Computed values

Q: What does G0W0 from r²SCAN (with r²SCAN's spin-orbit coupling added) give for BiO<sub>4</sub>Zr (space group P-1, triclinic)?
A: The calculated ΔE<sub>g</sub> (direct minus fundamental, SOC-corrected G0W0) is 0.00 eV.

Q: What does G0W0 from r²SCAN (with r²SCAN's spin-orbit coupling added) give for chalcopyrite AgAlS2 (space group I-42d)?
A: The calculated ΔE<sub>g</sub> (direct minus fundamental, SOC-corrected G0W0) is 0.00 eV.